First-principles data

Q: What does vdW-DF-cx give for the (001) Pd8AuIn2 surface [C2/m, No. 12] (12.1 Å thick film)?
A: The WF is 4.39 eV.

Q: What does r²SCAN give for the (11-20) Sc4Ir3Ag surface [R-3m, No. 166] (9.1 Å thick film)?
A: The WF is 3.91 eV.

Q: What does r²SCAN give for the (001) LaAgZn2 surface [Pnma, No. 62] (10.2 Å thick film)?
A: The WF is 2.69 eV.

Q: What does r²SCAN give for a (100) film of YAuCuSi2 (about 10 Å thick)?
A: The WF is 4.23 eV.

Task: estimate the r2SCAN+rVV10 result for a 2D sheet of SnMoS3Se [C2/m, No. 12] (number of layers: 2).
Answer: WF 5.96 eV

Task: estimate the TASK result for a 2D sheet of Ta2BSe2 [R-3m, No. 166] (1 layer thick) (remark: doubtful).
Answer: WF 5.12 eV

Task: estimate the HSE06 result for a (110)-cut slab of TiTaMnIr (thickness ≈ 9 Å, Pd substituted for the outermost Ir).
Answer: WF 4.56 eV

Q: What does GGA-PBEsol give for the (110) NbMnIrAl surface [F-43m, No. 216] (6.4 Å thick film)?
A: The WF is 4.65 eV.

Task: estimate the HSE06 result for a (10-10)-cut slab of Hf6ZnSn2 (thickness: approx. 13 Å, indexing: ordered cell, substitution: Sb for outermost Sn).
Answer: WF 3.88 eV

Q: What does GGA-PBEsol give for the (100) Sr2Pt2Al3 surface [C2/m, No. 12] (9.7 Å thick film)?
A: The WF is 3.06 eV.

Task: estimate the vdW-DF3-opt2 result for the (10-10) Y3PdIn2Al3 surface [P-62m, No. 189] (18.5 Å thick film).
Answer: WF 3.73 eV

Q: What does SCAN+rVV10 give for the (100) YRh2B2C surface [I4/mmm, No. 139] (7.5 Å thick film)?
A: The WF is 4.42 eV.

Task: estimate the GGA-PBEsol result for the (100) surface of CoNi3Cu2 [Pmn21] (7.4 Å film).
Answer: WF 4.55 eV

Q: What does HSE06 give for the (010) LaCo2Zn5 surface [Immm, No. 71] (3.6 Å thick film)?
A: The WF is 3.74 eV.

Q: What does SG4 give for the (110) AgCu6 surface [Immm, No. 71] (8.4 Å thick film)?
A: The WF is 4.66 eV.

Q: What does GGA-PBEsol give for the (11-20) Mo2CSi surface [P-6m2, No. 187] (4.4 Å thick film)?
A: The WF is 4.24 eV.

Task: estimate the r2SCAN+rVV10 result for a 2D sheet of FePd2O6.
Answer: WF 7.22 eV

Task: estimate the r²SCAN result for an As substitutional on Se (As_Se) (next to 1 Mo and 2 Ti) in a sheet of TiMoSe4 (doped with 12.5% arsenic) (remark: doubtful).
Answer: WF 5.60 eV

Q: What does r²SCAN give for the (10-10) surface of Sr2Au3Al6 [P-62m] (13.7 Å film)?
A: The WF is 3.16 eV.

Task: estimate the LDA result for a (001) film of MnAl2Ge (about 8 Å thick (on the ordered crystal's own axes), with Tl for the outermost Al).
Answer: WF 4.10 eV

Q: What does rev-vdW-DF2 give for the (010) Pt2Cu13 surface [P-1, No. 2] (10.7 Å thick film)?
A: The WF is 4.89 eV.

Q: What does HSE06 give for the (101) γ-CuTi-type TiAg surface (10.8 Å thick film)?
A: The WF is 4.06 eV.

Task: estimate the HSE06 result for the (11-20) BaPdNiGa surface [R3m, No. 160] (6.4 Å thick film).
Answer: WF 2.96 eV

Q: What does rMS-RPBEl give for the (110) B1 uranium antimonide surface (8.6 Å thick film)?
A: The WF is 3.65 eV.

Task: estimate the GGA-PBEsol result for the (100) surface of PdAu2Zn6 [C2/m] (4.2 Å film).
Answer: WF 4.23 eV

Q: What does HSE06 give for the (10-10) W3Mo3Al2 surface [R32, No. 155] (8.1 Å thick film)?
A: The WF is 4.37 eV.

Q: What does GGA-PBEsol give for the (110) surface of Ag7Cu [P4/mmm] (8.1 Å film)?
A: The WF is 4.29 eV.

Q: What does GGA-PBEsol give for the (11-20) Ag4Al3 surface [R3m, No. 160] (5.8 Å thick film)?
A: The WF is 4.27 eV.

Task: estimate the GGA-PBEsol result for the (110) FeCo2Al3 surface [P4/mmm, No. 123] (8.0 Å thick film).
Answer: WF 4.83 eV

Task: estimate the r2SCAN+SOC result for the (110) AuAg5 surface [P4/mmm, No. 123] (8.2 Å thick film).
Answer: WF 4.27 eV

Task: estimate the HISS result for the (101) Ta3WRu2 surface [P4/mmm, No. 123] (12.0 Å thick film).
Answer: WF 4.38 eV

Task: estimate the HSEsol result for the (100) surface of MgMnSi [P4/nmm] (7.6 Å film) (remark: doubtful).
Answer: WF 4.09 eV